Calculated properties

| Compound | Case | Theory | Remark | Mean electrostatic potential at the upper layer's atoms minus the lower's [mV] |
|---|---|---|---|---|
| an antiparallel bilayer of CdI2-type CaBr2 in AbC AcB stacking | sites lettered from the bottom, anions in capitals | HSE06 on r²SCAN+rVV10 geometries | not checked against measurements | -36.0 |
| bilayer of MoSiGeN4 (N-Ge-N-Mo-N-Si-N from the bottom) on MoSiGeN4 (N-Si-N-Mo-N-Ge-N from the bottom) in AbBcBbA BcCaCcB stacking | stacking order: bottom → top, anions: uppercase | rev-vdW-DF2 with spin-orbit coupling | not checked against measurements | 79.5 |